Relaxed structures from a DFT study of interstitial In near the interface of amorphous HfO2 on amorphous InGaZn4O7

They can include metastable forms and reference structures, such as a clean host or a free molecule. Learned potentials proposed many of the starting structures, and made any amorphous part.

A periodic cell (Ga11Hf40In12O157Zn44, charge +1), relaxed in r2SCAN:
264
Lattice="11 0 0 0 11 0 0 0 26.5684" pbc="T T T"
O 4.321 8.682 0.155
O 2.964 6.493 0.622
O 10.978 7.132 0.576
In 1.436 2.565 0.85
O 6.739 8.963 0.928
O 9.693 9.496 0.929
Zn 0.087 10.833 1.07
Zn 7.32 7.106 1.157
O 1.842 10.011 1.314
Zn 5.922 1.796 1.436
O 1.284 4.526 1.449
O 6.183 5.547 1.423
Zn 2.804 8.377 1.442
O 5.161 10.995 1.543
In 7.96 10.495 1.629
O 10.835 1.598 2.038
Zn 4.406 6.04 1.959
Zn 3.292 0.075 2.108
Zn 10.163 7.919 2.202
O 7.783 1.429 2.362
O 2.604 1.874 2.454
Zn 5.495 9.141 2.53
O 5.392 3.224 2.587
O 8.895 4.125 2.698
Ga 9.28 2.362 2.809
Zn 6.918 4.342 2.756
O 8.419 7.271 2.812
O 4.178 7.816 2.864
Zn 1.457 5.19 3.208
O 3.439 5.422 3.601
O 7.013 9.942 3.594
Zn 0.976 1.848 3.715
In 3.719 3.22 3.727
O 0.105 6.518 3.657
O 10.26 9.186 3.918
O 3.964 10.588 3.967
In 9.039 5.716 4.133
Zn 5.762 0.26 4.355
O 1.702 3.537 4.425
O 9.956 1.879 4.538
Zn 8.201 8.698 4.471
Ga 3.601 7.044 4.601
O 2.178 8.363 4.571
O 7.104 4.869 4.663
Zn 10.143 10.945 4.727
Ga 0.396 7.964 4.774
O 5.003 2.067 5.032
O 1.274 0.308 5.079
Ga 2.739 10.039 5.155
Zn 6.347 3.355 5.485
O 8.27 7.203 5.685
O 5.05 7.386 5.686
Zn 1.046 4.696 5.907
O 10.053 4.967 5.867
Zn 9.559 3.079 6.114
Zn 6.523 6.149 6.098
O 8.886 10.383 6.096
O 2.384 6.1 6.253
O 6.004 10.852 6.361
Ga 1.184 1.36 6.629
O 0.093 7.939 6.58
O 7.765 2.42 6.733
Zn 5.376 8.989 6.71
Zn 4.67 1.298 6.765
Ga 7.684 0.503 6.917
O 0.467 3.004 6.923
O 5.351 4.511 6.884
O 3.31 9.508 6.866
In 9.472 6.574 7.324
O 2.85 1.141 7.397
Zn 10.193 9.568 7.358
Zn 3.707 5.299 7.467
Zn 1.988 7.66 7.541
O 0.108 0.298 7.691
O 7.646 5.512 7.971
O 6.361 8.339 8.315
In 6.596 3.645 8.402
Ga 2.676 10.465 8.448
O 5.236 2.017 8.497
O 7.709 0.265 8.73
Zn 0.658 3.891 8.71
O 10.719 5.585 8.718
O 9.414 8.388 8.747
O 3.504 6.898 8.83
O 1.483 9.088 8.83
O 2.62 4.151 8.882
Zn 3.326 2.36 9.195
Ga 0.252 0.932 9.423
Zn 4.647 8.362 9.404
Zn 5.763 0.538 9.6
In 6.747 6.459 9.584
O 4.21 10.254 9.576
O 2.053 0.778 9.825
O 10.685 2.602 9.798
In 7.721 9.342 9.776
O 5.366 4.895 10.038
In 10.967 8.947 10.294
Zn 8.289 1.34 10.398
O 7.379 3.103 10.384
In 3.315 5.514 10.434
Ga 10.304 5.927 10.448
O 10.121 10.883 10.368
O 6.064 8.005 10.823
O 8.45 6.124 10.858
O 4.078 2.098 11.036
O 0.552 7.118 11.077
O 6.916 10.98 11.076
Zn 5.584 3.342 11.344
O 8.956 8.881 11.482
In 3.343 10.979 11.504
Zn 8.451 4.25 11.567
O 10.444 4.551 11.693
Zn 10.782 2.622 11.755
O 1.604 9.792 11.916
O 2.308 4.604 12.065
O 3.733 6.886 12.091
Zn 2.089 7.953 12.155
Zn 9.45 10.631 12.232
O 9.097 1.593 12.263
Zn 2.726 2.672 12.356
Zn 8.332 7.395 12.506
Ga 5.189 7.952 12.527
O 4.726 9.737 12.582
Zn 6.411 10.761 12.92
O 1.021 1.819 12.967
Zn 0.608 5.436 13.021
O 5.159 4 13.164
O 3.7 0.922 13.447
O 6.578 7.049 13.377
O 8.216 4.099 13.499
Zn 3.496 5.112 13.623
Zn 1.074 10.867 13.676
O 6.55 1.605 13.756
Ga 8.28 2.266 13.823
Zn 6.532 5.117 13.819
O 9.57 6.672 13.846
O 1.421 7.098 13.761
O 10.238 9.961 13.863
Zn 10.786 8.117 14.296
O 7.171 9.579 14.283
O 2.962 3.208 14.352
Hf 4.796 2.199 14.622
O 10.956 4.261 14.603
Zn 4.105 10.238 14.579
O 4.542 8.183 14.719
O 2.208 9.726 14.871
Hf 1.166 2.696 14.981
O 9.314 1.481 15.132
Hf 9.306 5.256 15.264
Hf 2.603 7.701 15.395
Hf 8.764 10.302 15.35
O 3.115 5.735 15.475
O 7.269 5.852 15.521
Hf 6.523 7.824 15.508
O 1.002 0.865 15.615
O 4.794 0.666 15.982
O 5.045 3.694 16.064
O 8.222 3.706 16.128
O 0.667 7.953 16.132
O 8.482 8.324 16.11
O 7.585 0.413 16.573
O 10.274 9.995 16.615
O 1.867 3.312 16.812
Hf 1.341 10.256 16.847
O 5.424 6.526 17.005
O 5.895 9.087 17
O 9.859 6.027 17.05
Hf 8.764 2.041 17.157
Hf 3.411 4.637 17.166
Hf 6.595 4.595 17.158
O 2.914 8.734 17.164
Hf 10.119 8.041 17.436
Hf 5.846 0.055 17.646
O 10.27 3.498 18.028
O 1.956 0.669 18.103
O 7.229 2.733 18.249
Hf 4.508 7.934 18.164
O 10.154 1.015 18.283
O 3.045 6.216 18.382
Hf 0.917 2.27 18.511
O 7.757 5.581 18.525
O 4.985 4.272 18.576
O 0.375 9.358 18.642
O 8.811 8.668 18.942
O 4.605 9.934 18.88
O 7.446 0.151 19.063
Hf 9.712 5.154 19.066
O 5.075 1.462 19.21
O 2.329 3.781 19.209
O 0.298 6.749 19.233
Hf 9.391 10.61 19.56
O 5.678 7.704 19.828
Hf 4.117 3.121 20.075
Hf 1.87 5.667 20.116
Hf 7.16 1.859 20.283
O 8.552 3.694 20.357
In 6.734 5.157 20.363
Hf 7.698 7.893 20.442
Hf 1.065 8.774 20.396
O 0.602 1.989 20.512
Hf 4.328 10.904 20.558
O 10.932 4.639 20.708
O 2.731 7.551 20.66
O 2.368 10.279 20.654
O 8.967 1.154 20.803
O 9.041 6.467 20.819
O 5.824 3.252 21.145
O 10.844 10.338 21.066
O 3.305 1.611 21.192
O 3.597 4.954 21.208
O 8.339 9.572 21.371
O 6.131 0.485 21.453
Hf 9.969 2.775 21.553
Hf 4.725 7.333 21.732
Hf 1.537 0.722 21.891
O 4.728 9.42 21.892
O 10.937 7.966 22.053
O 1.403 5.915 22.306
O 6.693 7.944 22.278
Hf 10.19 5.921 22.439
O 7.829 2.564 22.716
Hf 6.538 10.06 22.825
O 10.776 1.191 22.94
O 1.704 3.214 22.925
Hf 9.911 9.9 22.941
O 5.505 5.893 23.047
Hf 6.504 4.074 23.072
O 1.437 9.758 23.087
O 10.26 3.975 23.183
Hf 2.946 4.626 23.151
O 8.224 5.548 23.385
O 3.552 7.519 23.366
Hf 1.53 7.706 23.466
O 4.593 3.4 23.616
O 8.271 10.925 23.592
O 2.309 0.973 23.835
O 8.818 8.314 23.855
Hf 7.089 7.078 24.232
O 5.717 0.555 24.256
Hf 0.514 2.484 24.496
O 10.941 6.738 24.476
O 5.995 8.873 24.575
Hf 7.748 1.528 24.695
O 2.489 5.746 24.791
Hf 4.021 1.884 24.898
Zn 9.144 4.186 24.908
O 10.693 9.781 24.873
O 7.177 3.654 25.011
O 9.523 2.143 25.133
Hf 1.786 10.433 25.117
O 2.049 8.402 25.319
O 5.63 6.214 25.521
Hf 3.934 7.239 25.454
O 2.394 2.97 25.571
O 0.001 4.147 25.706
Hf 9.858 8.118 25.694
O 3.639 0.059 25.807
O 8.227 6.978 25.98
O 0.782 0.959 26.08
Hf 5.536 10.209 26.119
O 7.279 0.415 26.358
O 5.13 2.611 26.376
Zn 5.896 4.424 26.369
Hf 1.12 5.694 26.373

A periodic cell (Ga11Hf40In12O157Zn44, net moment 1 μB), relaxed in r2SCAN:
264
Lattice="11 0 0 0 11 0 0 0 26.5684" pbc="T T T"
O 4.381 8.499 0.067
O 2.93 6.325 0.573
O 10.957 7.091 0.573
In 1.483 2.515 0.829
O 9.682 9.47 0.917
O 6.665 9.01 1.049
O 1.861 9.921 1.134
O 6.114 5.619 1.244
Zn 0.091 10.8 1.157
Zn 7.267 7.179 1.266
O 1.158 4.457 1.394
Zn 2.863 8.312 1.433
Zn 5.812 1.806 1.495
O 5.071 0.005 1.551
In 7.965 10.511 1.711
O 10.797 1.6 1.98
Zn 4.368 5.934 2.005
Zn 3.217 0.01 2.15
Zn 10.145 7.896 2.245
O 7.68 1.482 2.346
O 5.248 3.378 2.436
O 2.585 1.825 2.45
O 8.835 4.15 2.62
Zn 6.865 4.37 2.67
Zn 5.45 9.142 2.72
Ga 9.225 2.38 2.769
O 8.388 7.275 2.827
O 4.152 7.755 2.821
Zn 1.374 5.144 3.168
O 3.353 5.399 3.586
O 0.066 6.514 3.618
O 7 9.961 3.65
Zn 0.909 1.841 3.703
In 3.678 3.214 3.756
O 10.253 9.17 3.901
O 3.979 10.51 3.959
In 8.995 5.699 4.129
Zn 5.762 0.303 4.381
O 1.63 3.529 4.379
O 9.909 1.888 4.49
O 2.156 8.353 4.516
O 7.024 4.898 4.569
Ga 3.527 6.988 4.637
Zn 8.209 8.746 4.574
Zn 10.124 10.949 4.685
Ga 0.384 7.943 4.766
O 5.023 2.084 4.984
O 1.259 0.29 5.056
Ga 2.718 10.012 5.158
Zn 6.381 3.373 5.486
O 5.044 7.399 5.601
O 8.253 7.181 5.687
O 10.042 4.959 5.844
Zn 1.036 4.686 5.888
Zn 9.564 3.064 6.105
Zn 6.496 6.155 6.078
O 8.879 10.344 6.066
O 2.401 6.093 6.208
O 5.982 10.861 6.37
Ga 1.183 1.344 6.613
O 0.105 7.919 6.574
O 7.764 2.406 6.709
Zn 5.362 8.98 6.667
Zn 4.671 1.342 6.753
Ga 7.685 0.49 6.886
O 0.466 2.994 6.91
O 5.367 4.517 6.874
O 3.284 9.45 6.858
In 9.477 6.552 7.318
Zn 10.213 9.563 7.341
O 2.854 1.099 7.358
Zn 3.698 5.264 7.462
Zn 1.99 7.654 7.542
O 0.09 0.304 7.687
O 7.685 5.471 7.954
O 6.364 8.307 8.254
In 6.621 3.619 8.397
Ga 2.691 10.449 8.437
O 5.221 2.017 8.51
O 7.728 0.256 8.707
Zn 0.67 3.873 8.698
O 10.753 5.582 8.716
O 9.421 8.385 8.729
O 3.479 6.875 8.811
O 1.482 9.086 8.842
O 2.63 4.128 8.864
Zn 3.333 2.348 9.213
Zn 4.65 8.336 9.315
Ga 0.278 0.926 9.421
Zn 5.806 0.506 9.544
In 6.754 6.425 9.544
O 4.242 10.236 9.55
In 7.715 9.321 9.731
O 2.084 0.775 9.811
O 10.73 2.598 9.841
O 5.368 4.884 10.071
In 10.938 8.923 10.267
Zn 8.317 1.347 10.37
O 7.383 3.089 10.41
In 3.317 5.484 10.427
Ga 10.318 5.894 10.441
O 10.157 10.891 10.396
O 6.076 8.012 10.759
O 8.46 6.12 10.858
O 4.05 2.116 11.097
O 0.535 7.109 11.12
O 6.95 10.986 11.073
Zn 5.585 3.341 11.365
O 8.953 8.886 11.471
In 3.424 10.995 11.475
Zn 8.456 4.244 11.56
O 10.445 4.545 11.73
Zn 10.805 2.61 11.793
O 1.695 9.798 11.914
O 2.289 4.615 12.115
Zn 2.133 7.935 12.07
O 3.767 6.849 12.16
Zn 9.385 10.638 12.21
O 9.106 1.615 12.282
Zn 2.707 2.684 12.409
Ga 5.215 7.972 12.411
Zn 8.343 7.383 12.46
O 4.757 9.744 12.606
Zn 6.424 10.793 12.909
Zn 0.642 5.508 12.985
O 0.998 1.786 13.118
O 5.183 4.001 13.245
O 6.564 7.121 13.376
O 3.74 0.931 13.519
O 8.235 4.148 13.532
Zn 1.096 10.804 13.521
Zn 3.523 5.156 13.629
O 1.428 7.223 13.749
O 6.553 1.614 13.803
Ga 8.267 2.301 13.805
Zn 6.548 5.184 13.782
O 9.543 6.737 13.879
O 10.249 10.016 13.855
Zn 10.777 8.171 14.289
O 7.193 9.63 14.321
O 2.971 3.227 14.391
O 10.98 4.353 14.628
Zn 4.109 10.292 14.619
Hf 4.803 2.231 14.66
O 4.521 8.318 14.848
Hf 1.141 2.786 15.016
O 2.125 9.967 15.01
O 9.273 1.517 15.144
Hf 9.297 5.298 15.249
Hf 2.583 7.789 15.376
Hf 8.803 10.371 15.359
O 3.107 5.851 15.505
O 7.261 5.931 15.533
Hf 6.555 7.923 15.455
O 4.839 0.71 16.071
O 8.188 3.757 16.133
O 8.496 8.394 16.149
O 0.822 1.273 16.233
O 5.025 3.715 16.178
O 0.676 7.938 16.158
O 10.335 10.036 16.587
O 7.625 0.41 16.662
O 1.883 3.556 16.775
O 5.361 6.478 17.016
O 5.944 9.085 17.035
Hf 1.375 10.36 16.956
Hf 6.595 4.646 17.13
O 9.812 6.077 17.074
Hf 8.78 2.101 17.167
Hf 3.459 4.772 17.201
O 2.948 8.776 17.208
Hf 10.135 8.103 17.433
Hf 5.897 0.058 17.688
O 10.236 3.52 17.941
Hf 4.536 7.937 18.133
O 2.174 0.66 18.255
O 10.15 1.041 18.301
Hf 1.004 2.253 18.284
O 7.261 2.784 18.305
O 3.056 6.297 18.51
O 7.715 5.651 18.584
O 0.423 9.403 18.635
O 5.059 4.402 18.705
Hf 9.716 5.154 19.01
O 8.865 8.761 18.998
O 4.801 9.807 19.031
O 2.425 3.768 19.084
O 7.475 0.224 19.162
O 5.038 1.451 19.195
O 0.244 6.82 19.308
Hf 9.418 10.731 19.606
O 5.78 7.403 19.852
Hf 4.076 3.093 20.08
Hf 1.836 5.598 20.134
In 6.586 5.15 20.209
O 0.681 1.889 20.377
Hf 7.205 1.937 20.369
O 8.573 3.807 20.413
O 0.093 4.479 20.368
Hf 1.031 8.737 20.396
Hf 7.717 8.04 20.466
Hf 4.304 10.948 20.551
O 2.377 10.245 20.654
O 9.036 1.301 20.871
O 8.8 6.49 20.946
O 2.675 7.514 20.853
O 5.844 3.381 21.085
O 10.859 10.315 21.071
O 3.322 1.625 21.277
O 3.327 4.681 21.299
O 6.101 0.533 21.44
Hf 10.206 2.918 21.429
O 8.345 9.675 21.43
Hf 4.657 7.503 21.698
Hf 1.512 0.698 21.855
O 5.749 5.74 22.043
O 10.927 7.96 22.043
O 4.663 9.505 21.956
O 1.241 5.799 22.308
O 6.654 8.06 22.325
O 1.272 2.986 22.744
Hf 9.892 6.19 22.731
O 7.471 2.525 22.818
Hf 6.525 10.152 22.843
Hf 9.949 9.928 22.948
O 10.731 1.005 22.958
O 10.011 4.181 22.993
O 1.491 9.639 23.095
Hf 6.366 4.116 23.205
Hf 2.576 4.372 23.171
O 3.674 7.288 23.385
Hf 1.599 7.586 23.392
O 8.024 5.578 23.528
O 4.445 3.463 23.606
O 8.261 10.849 23.696
O 2.275 0.898 23.835
O 8.97 8.105 23.75
O 5.683 0.603 24.221
Hf 7.123 7.24 24.32
Hf 0.423 2.244 24.548
O 10.965 6.747 24.524
O 6.104 8.986 24.61
Hf 7.635 1.499 24.744
O 2.371 5.671 24.719
Hf 3.999 1.811 24.841
Zn 9.107 4.08 24.851
O 10.712 9.755 24.884
O 5.594 5.964 24.966
O 9.474 2.064 25.088
O 7.177 3.602 25.125
Hf 1.825 10.31 25.134
O 2.135 8.278 25.249
O 2.322 2.984 25.371
O 10.959 4.089 25.543
Hf 3.891 7.025 25.468
Hf 9.894 8.15 25.775
O 3.647 10.99 25.775
O 8.149 7.194 26.043
O 0.815 0.888 26.085
Hf 5.512 10.166 26.232
O 5.036 2.549 26.336
Hf 1.042 5.617 26.336
O 7.231 0.377 26.383
Zn 5.871 4.334 26.4

A periodic cell (Ga11Hf40In12O157Zn44, charge +2, net moment 1 μB), relaxed in r2SCAN:
264
Lattice="11 0 0 0 11 0 0 0 26.5684" pbc="T T T"
O 4.383 8.541 0.073
O 2.97 6.388 0.577
O 0.006 7.155 0.575
In 1.486 2.55 0.814
O 9.68 9.511 0.949
O 6.692 8.996 1.009
Zn 0.087 10.844 1.073
Zn 7.309 7.172 1.234
O 1.856 9.968 1.161
O 6.128 5.624 1.266
O 1.245 4.49 1.429
Zn 2.858 8.353 1.402
Zn 5.868 1.798 1.457
O 5.116 10.996 1.566
In 7.947 10.509 1.686
O 10.823 1.611 1.997
Zn 4.385 6.002 1.993
Zn 3.246 0.039 2.118
Zn 10.165 7.926 2.235
O 7.741 1.459 2.366
O 2.602 1.855 2.432
O 5.318 3.332 2.463
O 8.859 4.149 2.638
Zn 6.887 4.389 2.675
Zn 5.469 9.151 2.655
Ga 9.26 2.385 2.78
O 8.415 7.282 2.821
O 4.146 7.8 2.833
Zn 1.421 5.172 3.199
O 3.404 5.415 3.591
O 0.09 6.524 3.63
O 7.01 9.958 3.635
Zn 0.949 1.858 3.697
In 3.711 3.225 3.722
O 10.261 9.19 3.916
O 3.963 10.561 3.96
In 9.018 5.713 4.128
Zn 5.756 0.291 4.368
O 1.687 3.533 4.399
O 9.945 1.892 4.501
O 2.164 8.367 4.541
O 7.051 4.902 4.581
Ga 3.553 7.02 4.629
Zn 8.215 8.746 4.557
Zn 10.156 10.959 4.72
Ga 0.39 7.957 4.773
O 5.024 2.093 4.987
O 1.268 0.311 5.061
Ga 2.728 10.031 5.158
Zn 6.379 3.381 5.478
O 5.053 7.409 5.624
O 8.268 7.191 5.686
O 10.056 4.962 5.842
Zn 1.052 4.69 5.899
Zn 9.571 3.073 6.107
Zn 6.508 6.163 6.073
O 8.883 10.364 6.071
O 2.405 6.103 6.218
O 5.992 10.872 6.362
Ga 1.191 1.355 6.622
O 0.103 7.93 6.58
Zn 4.676 1.347 6.748
O 7.771 2.418 6.707
Zn 5.373 8.994 6.678
Ga 7.688 0.503 6.893
O 0.473 3.003 6.916
O 5.371 4.523 6.874
O 3.295 9.474 6.86
In 9.482 6.557 7.318
Zn 10.205 9.569 7.345
O 2.861 1.12 7.368
Zn 3.71 5.283 7.461
Zn 1.998 7.663 7.539
O 0.104 0.303 7.69
O 7.679 5.484 7.962
O 6.371 8.324 8.27
In 6.617 3.633 8.398
Ga 2.693 10.457 8.44
O 5.232 2.025 8.504
O 7.73 0.265 8.711
Zn 0.674 3.877 8.708
O 10.741 5.576 8.717
O 9.416 8.389 8.731
O 3.496 6.882 8.821
O 1.493 9.087 8.844
O 2.636 4.141 8.872
Zn 3.336 2.354 9.205
Zn 4.657 8.347 9.335
Ga 0.28 0.925 9.427
Zn 5.806 0.516 9.546
In 6.763 6.44 9.554
O 4.244 10.246 9.552
In 7.718 9.333 9.745
O 2.087 0.777 9.815
O 10.741 2.597 9.845
O 5.379 4.889 10.06
In 10.94 8.925 10.26
Zn 8.312 1.343 10.387
O 7.386 3.092 10.402
In 3.329 5.49 10.428
Ga 10.316 5.895 10.444
O 10.158 10.886 10.394
O 6.083 8.009 10.773
O 8.461 6.114 10.859
O 4.055 2.121 11.081
O 0.541 7.113 11.094
O 6.941 10.985 11.07
Zn 5.591 3.338 11.356
In 3.42 -0.001 11.476
O 8.955 8.886 11.47
Zn 8.463 4.238 11.566
O 10.454 4.543 11.726
Zn 10.804 2.607 11.8
O 1.69 9.801 11.905
O 2.303 4.614 12.096
O 3.762 6.869 12.111
Zn 2.124 7.942 12.069
Zn 9.41 10.629 12.225
O 9.107 1.603 12.279
Zn 2.714 2.677 12.408
Ga 5.212 7.974 12.439
Zn 8.341 7.387 12.468
O 4.76 9.75 12.583
Zn 6.435 10.777 12.916
Zn 0.634 5.501 12.996
O 1 1.78 13.111
O 5.173 4.005 13.21
O 6.567 7.102 13.372
O 3.725 0.927 13.493
O 8.228 4.123 13.521
Zn 1.097 10.798 13.53
Zn 3.515 5.139 13.625
O 1.433 7.207 13.73
O 6.547 1.611 13.78
Ga 8.27 2.279 13.816
Zn 6.543 5.165 13.782
O 9.559 6.714 13.852
O 10.256 9.998 13.865
Zn 10.777 8.149 14.304
O 7.208 9.615 14.314
O 2.969 3.22 14.38
Hf 4.802 2.219 14.649
O 10.986 4.334 14.628
Zn 4.105 10.287 14.612
O 4.529 8.305 14.788
Hf 1.146 2.768 15.022
O 2.121 9.956 15.005
O 9.28 1.491 15.145
Hf 9.297 5.289 15.244
Hf 2.59 7.789 15.36
Hf 8.815 10.33 15.385
O 3.119 5.843 15.47
O 7.258 5.901 15.518
Hf 6.559 7.901 15.465
O 4.827 0.698 16.045
O 5.029 3.714 16.136
O 8.223 3.737 16.136
O 0.679 7.885 16.138
O 0.816 1.261 16.246
O 8.502 8.361 16.15
O 10.353 9.994 16.616
O 7.625 0.396 16.659
O 1.903 3.527 16.786
O 5.359 6.482 16.998
O 5.927 9.077 17.024
Hf 1.384 10.346 16.974
Hf 6.597 4.617 17.11
O 9.777 6.039 17.067
Hf 8.786 2.072 17.171
Hf 3.452 4.785 17.174
O 2.963 8.772 17.175
Hf 10.175 8.043 17.457
Hf 5.881 0.044 17.682
O 10.241 3.507 18.066
Hf 4.527 7.928 18.139
O 2.153 0.645 18.296
O 10.143 1.01 18.317
Hf 0.989 2.245 18.297
O 7.25 2.765 18.276
O 3.045 6.293 18.487
O 7.681 5.62 18.577
O 0.497 9.321 18.639
O 5.026 4.381 18.661
Hf 9.66 5.16 19.047
O 8.883 8.734 19.001
O 4.775 9.81 19.03
O 7.432 0.188 19.149
O 2.317 3.8 19.142
O 5.047 1.458 19.2
O 0.207 6.726 19.209
Hf 9.369 10.703 19.614
O 5.778 7.39 19.85
Hf 4.042 3.123 20.066
Hf 1.808 5.634 20.135
In 6.533 5.153 20.2
Hf 7.142 1.934 20.332
O 0.625 1.991 20.409
O 8.49 3.772 20.458
Hf 7.723 8.028 20.476
Hf 1.059 8.814 20.451
Hf 4.317 10.961 20.564
O 10.884 4.68 20.681
O 2.384 10.295 20.717
O 2.679 7.532 20.8
O 8.955 1.257 20.866
O 8.784 6.451 20.9
O 5.808 3.38 21.08
O 10.843 10.366 21.07
O 3.32 1.653 21.244
O 3.378 4.751 21.262
O 8.352 9.67 21.431
O 6.092 0.544 21.469
Hf 10.088 2.836 21.47
Hf 4.661 7.509 21.702
Hf 1.519 0.783 21.869
O 10.914 7.895 21.992
O 4.678 9.501 21.961
O 5.79 5.758 22.066
O 1.312 5.814 22.335
O 6.67 8.064 22.318
Hf 10.074 5.947 22.494
O 7.517 2.553 22.83
O 1.466 3.011 22.796
O 10.731 1.122 22.943
Hf 6.553 10.156 22.861
Hf 9.955 9.967 22.978
O 10.132 3.984 23.149
O 1.362 9.656 23.081
Hf 6.428 4.144 23.207
Hf 2.704 4.436 23.173
O 3.639 7.269 23.36
Hf 1.55 7.606 23.42
O 8.178 5.593 23.474
O 4.517 3.482 23.63
O 8.277 10.946 23.664
O 2.345 0.866 23.808
O 8.922 8.332 23.847
O 5.691 0.582 24.26
Hf 7.216 7.239 24.277
Hf 0.407 2.387 24.53
O 10.931 6.763 24.468
O 6.101 8.956 24.608
Hf 7.667 1.547 24.759
O 2.392 5.691 24.76
Hf 4.015 1.832 24.857
Zn 9.117 4.176 24.95
O 10.724 9.837 24.945
O 5.631 5.998 24.956
O 7.207 3.666 25.131
Hf 1.818 10.368 25.124
O 9.482 2.104 25.159
O 2.159 8.336 25.233
O 2.345 2.991 25.407
Hf 3.927 7.074 25.439
O 10.962 4.136 25.66
O 3.645 0.042 25.83
Hf 9.905 8.182 25.75
O 8.206 7.132 26.033
O 0.821 0.96 26.07
Hf 5.519 10.186 26.187
O 5.083 2.579 26.338
O 7.232 0.411 26.4
Zn 5.871 4.383 26.377
Hf 1.081 5.662 26.374
